PBE0-D3(BJ)/SMD//B3LYP-D4 with no outer waters predicts that the aqueous equilibrium [Fe(CN)3(H2O)3]⁻ + CN⁻ ⇌ [Fe(CN)4(H2O)2]²⁻ + H2O (ligand, in any protonation state: cyanide) (remark: the same calculation in ωB97M-V/SMD missed its lab check; the method's mean absolute error on like measurements is 8.8 log units; a species may have a lower form) has a log10 of the binding constant at 25 °C of 6.7. optB88-vdW//rev-vdW-DF2 predicts that the elementary step *NH3 + *F → *NH2 + *HF on the Si-terminated (011) surface of IrSi (b < a < c setting) (remark: the same calculation in rev-vdW-DF2 missed its lab check; no saddle was found on the path; the top lies below the separated reactants or products) has an energy of the proposed path's top above the separately adsorbed reactants of 1.47 eV. r²SCAN on r²SCAN+rVV10 geometries predicts that a Hf atom (bonded to 4 Br, and to O of the surface) of intact adsorbed HfBr4 on Si(100)-(2×1), with one OH and one H on each dimer, and every OH on the same side of the row (coverage 0.85 per nm²) has a Bader charge of Hf (ground state) of 2.25 e. r²SCAN-D4//ωB97X-D3(BJ) predicts that the F-loss channel forming CaF⁻ in DEA to gaseous CaF2 (remark: not checked against measurements) has a thermochemical threshold energy at 0 K of 5.18 eV. scalar-relativistic r²SCAN gives the Se–Br pair (neutral atoms, isolated) (Φ = V/VC, with VC the bare-nucleus Coulomb repulsion, lowest electronic state found) (remark: not checked against measurements) a screening function (1.3 Å apart) of 0.00304, a screening function (1.4 Å apart) of 0.00205, a screening function (1.5 Å apart) of 0.00131, a screening function (1.6 Å apart) of 0.000773, a screening function (1.8 Å apart) of 0.000112 and a screening function (2 Å apart) of -0.000205. PBEsol + Boltzmann transport with a constant mean free path gives B2 RhAl [#221] (r2SCAN-relaxed structure) (remark: the same calculation in r2SCAN missed its lab check; the mean Hall coefficient's sign depends on the scattering that is assumed) an ordinary weak-field Hall coefficient at 295 K (negative if electron-like) of -1.99 ×10⁻¹⁰ m³/C. scalar-relativistic LDA predicts that an isolated pair of neutral C and Sn atoms (lowest electronic state found, relative to the separate atoms) (remark: not checked against measurements) has an interaction energy (1 Å apart) of 46.54 eV, an interaction energy (1.1 Å apart) of 28.29 eV, an interaction energy (1.2 Å apart) of 16.35 eV, an interaction energy (1.3 Å apart) of 8.474 eV, an interaction energy (1.4 Å apart) of 3.332 eV and an interaction energy (1.5 Å apart) of 0.081 eV. ωB97M-V//ωB97X-D3(BJ) gives the gas-phase dissociative ionization e⁻ + PtMe2(cod) → PtMe2 + cod⁺ + 2 e⁻ (cod: 1,5-cyclooctadiene) (remark: not checked against measurements) a thermochemical threshold energy at 0 K of 11.08 eV. r²SCAN+rVV10//rev-vdW-DF2 gives MoO(CH3)Cl2* → MoO(CH3)Cl* + Cl* on Mo(110) (remark: the same calculation in rev-vdW-DF2 missed its lab check; a bond is so stretched that an adsorbate may be little more than its pieces) an activation barrier from the adsorbed reactant of 0.20 eV. HSE06-D3(BJ)//r²SCAN+rVV10 predicts that the reaction O-[C5H10F3Si]* + Ru(EtCp)2 → O-Ru(EtCp)* + [C5H10F3Si]EtCp (Ru(EtCp)2 = bis(ethylcyclopentadienyl)ruthenium) at a full inhibitor layer of (dimethylamino)dimethyl(3,3,3-trifluoropropyl)silane (bound by SiMe2(C2H4CF3)(NMe2) + H* → SiC5H10F3* + C2H7N; 0.7 per nm²) on methylated amorphous SiO2 with 2.8 Si-CH3/nm² and 1.4 OH/nm² (model of SiOCH) (1.45 nm² surface unit cell) (remark: not checked against measurements; one patch of a glass that a learned potential made; the slab may have a lower form) has a reaction energy (from the separated reactants to the adsorbed products) of 2.46 eV and a reaction energy (from the separated reactants to the separated products) of 3.69 eV. PBEsol on r²SCAN geometries predicts that the recoil ejection of O from the surface of initially bare TiN(100), then modified (N replaced by 2 O: 5.6 per nm²) (kick along the outward normal to the O atom, which has 2 O-Ti bonds to the surface and lies 0.02 Å below the highest atom, 0.71 nm² cell at 0 K) (remark: not checked against measurements) has a frozen-atom removal energy (to take neutral O far away with every atom frozen) of 8.67 eV. r²SCAN+rVV10 gives polar orthorhombic (Pca21) HfO2 with La on 6.25% of the cation sites, Y on 6.25% of the cation sites and compensating vacancies on 3.12% of the O sites (stress-free, one quasi-random Hf28La2Y2O62 cell) a volume per cation site of 34.17 Å³ and a mean polar displacement of the anions from their fluorite sites of 0.228 Å. RPBE//rev-vdW-DF2 predicts that the surface reaction AlH(CH3)2(ads) + TaCl5(ads) → AlH(CH3)2Cl(ads) + TaCl4(ads) on Al-terminated Al3Ta(110) has an activation barrier from the separately adsorbed reactants of 0.64 eV. DD-RSH-CAM predicts that Zr-site Sb in baddeleyite (ZrO2) (remark: this method missed its lab check) has a transition level above valence band (+1/-1) of 3.87 eV and a transition level below conduction band (+1/-1) of 2.41 eV. PW6B95-D3(BJ)//ωB97X-D3(BJ) gives the gas-phase oxidative addition Ir(acac)(CO)2 + SiH4 → IrH(SiH3)(acac)(CO)2 (acac: acetylacetonate) (remark: the same calculation in ωB97M-V missed its lab check on transition metals' reaction enthalpies) a reaction enthalpy at 298 K of -16.8 kJ/mol. B2GP-PLYP-D3(BJ)//ωB97X-D3(BJ) gives the gas-phase dissociative ionization e⁻ + iPrOH → CH3CHOH + CH3⁺ + 2 e⁻ (parent molecule: isopropanol) (remark: this method's mean absolute error is over its lab check's limit) a thermochemical threshold energy at 0 K of 13.33 eV. r2SCAN gives Zn-site Si next to Zn-site Mg in zincite (ZnO) (net charge +2 e) a Bader charge of O (one atom 1.0 Å from the defect's centre) of -1.54 e, a Bader charge of O (one atom 1.9 Å from the defect's centre) of -1.50 e, a Bader charge of O (mean over 2 atoms 2.5 Å from the defect's centre) of -1.35 e, a Bader charge of Zn (mean over 2 atoms 2.8 Å from the defect's centre) of 1.27 e, a Bader charge of O (mean over 2 atoms 2.9 Å from the defect's centre) of -1.49 e and a Bader charge of Zn (mean over 2 atoms 2.9 Å from the defect's centre) of 1.27 e. HSE06-D3(BJ)//r²SCAN+rVV10 gives the reaction Al* + 3 F* + 2 PMe3(g) → Al vacancy + AlF3(PMe3)2(g) at a top Al atom (originally bonded to 5 F) on α-AlF3(01-12) at its fivefold site (1.92 nm² cell) (remark: not checked against measurements) an overall reaction energy per atom removed of 2.93 eV. r2SCAN predicts that a Ni_Si substitutional defect at the Σ5 (310)[001] symmetric tilt GB in NiSi2 (fluorite) (segregation site: Si, 1.8 Å from the GB plane, GB area per antisite atom 0.92 nm²) (remark: not checked against measurements) has a segregation energy from a substitutional site in bulk NiSi2 (negative if bound) of 0.42 eV. ωB97M(2)//PBE0-D3(BJ) predicts that the gas-phase reaction Mg(nPr)2 → MgH(nPr) + propene (remark: not checked against measurements) has an activation enthalpy at 298 K (one step) of 134.3 kJ/mol. r²SCAN-D4//PBE0-D3(BJ) predicts that the gas-phase reaction cyclo[C(CH2CH3)CH2CH2CH2CH] → cyclo[C(CH2)CH2CH2CH2CH] + CH3 has a reaction enthalpy at 298 K of 272.0 kJ/mol. r²SCAN on HSE06 geometries gives O on N's site next to interstitial H in Si2N2O [Cmc21] (charge +1, spin 1/2, about C1 symmetry, nucleus: N with 3 Si at 1.69 to 1.75 Å, 2.53 Å from the atom with the most spin) (remark: this charge is never the stable one; in a test radical the isotropic part was over 25% off the all-electron value) an isotropic ¹⁴N hyperfine coupling a of 8.55 MHz and an axial ¹⁴N hyperfine coupling b (A∥ = a + 2b) of 2.35 MHz. r2SCAN gives an interstitial C atom in β-Si3N4 (total spin moment of 1 μB in the +1 charge state and 2 μB in the 0 charge state, with a metastable structure in the +1 charge state) (remark: a lower electronic state was found; such energies were too low in their lab check) a vertical emission energy if radiative (electron capture at charge +1) of 1.92 eV and a vertical photoionization energy (hole release from charge +1) of 3.07 eV. r2SCAN gives yttrium-doped ZrO2 in the polar Pca2_1 phase, Y on 6.25% of cation sites with compensating V_O on 1.56% of O sites (biaxially strained (0%) (111) film, single Zr30Y2O63 SQS, coherent polarization reversal, O-crossing path through Pbcm (cation planes traversed)) (remark: not checked against measurements) a switching barrier of 145.5 meV per formula unit, an energy of the reversed state relative to the start, with the dopants left in place of 2.6 meV per formula unit and a spontaneous polarization (half the charge switched along c) of 67.8 μC/cm².